Simulation summary

PBEsol on HSE06 geometries gives Pd on Al's site in wurtzite AlN (P63mc) (charge -2, spin 1/2, about Cs symmetry, nucleus: Al with 4 N at 1.82 to 1.92 Å, 3.09 Å from the atom with the most spin) (remark: the isotropic part lacks core polarization) an a_iso(²⁷Al) of -5.36 MHz and a ²⁷Al anisotropic hyperfine constant b (A∥ = a + 2b) of 0.39 MHz.